Calculated properties

RhTeBr [P21/m] | HSE12s | theoretical minimum vertical band gap 1.567 eV | directional harmonic mean hole mass ⟨1/mh*⟩⁻¹ 0.736 mₑ
ordered CoGe0.625Si0.375 [No. 146], neutral Si_Ge (site 3 of 3), simulation box of 32 atoms | LDA | D(E) averaged from about 0.4 eV below to about 0.4 eV above EF 0.556 states/eV per atom
In3Te [Pnma], (001) surface, 16.1 Å film | PBEsol | vacuum work function 3.96 eV
Au3TaSe4 [No. 215] | WC (remark: doubtful: it includes the strain energy of another functional's geometry) | E_form -0.27 eV per atom
Ta3Cr (110) surface [No. 123], 8.9 Å slab | r2SCAN | vacuum work function 4.70 eV
KICl2 [No. 166], neutral I_i, relative to the pure elements, supercell of 28 atoms | LDA (remark: doubtful: it includes the strain energy of another functional's geometry) | E_f 0.17 eV
SrTiO3 (010) surface [No. 11], 7.7 Å slab | SCAN | E_vac − E_CBM 1.22 eV [measured: SrTiO3 (Pm-3m): electron affinity = 3.9 eV]
Ca3Pd2Ag7 [No. 166], Co_Pd, 16.7% Co-doped | r2SCAN (remark: doubtful: the cells may be in different spin or electronic states, so their differences needn't come from the stated change) | D(E) averaged from about 0.4 eV below to about 0.4 eV above EF 0.393 states/eV per atom | spin polarization near the Fermi level -1.59 % | total spin magnetic moment of the cell 2.032 μB | highest spin magnetic moment among all atomic sites 2.051 μB